DFT results

adsorbate-free Ir(111), surface Ir atom (bonded to H and 9 Ir; level with the adsorbate-free surface's top heavy atom) beside intact adsorbed SiH2(NEt2)2, coverage 0.63 × 10¹⁴ cm⁻² by r²SCAN ΔSCF on r²SCAN+rVV10 geometries (remark: its lab check passed, but had no case like this; at best metastable, as a reacted form is lower) → Ir 4f7/2 binding energy (referenced to the Fermi level, calibrated to one measured line) 60.46 eV, XPS chemical shift of Ir 4f7/2 from the substrate component -0.35 eV, Ir 4f7/2 CLS in the initial-state approximation, relative to the substrate peak -0.39 eV, final-state contribution to the Ir 4f7/2 core-level shift relative to the substrate peak 0.04 eV